[DFT (PBEsol)] W segregated at the Σ9 (114)[1-10] symmetric tilt grain boundary in bcc Mo, one solute atom per 0.84 nm² (remark: the same calculation in r2SCAN missed its lab check): solute binding energy at the most stable site relative to a substitutional site in bulk Mo, negative if bound = 0.01 eV